Calculated properties

* Si, Y_i, charge +1, spin 1, about C3v symmetry, nucleus: Si with 4 Si at 2.35 to 2.36 Å, 5.97 Å from the atom with the most spin, mean of 6 alike: PBEsol on HSE06 geometries (remark: the ground state is unsure; the isotropic part lacks core polarization) ²⁹Si Fermi contact term -7.35 MHz, ²⁹Si anisotropic hyperfine parameter b (with A∥ = a + 2b) -0.36 MHz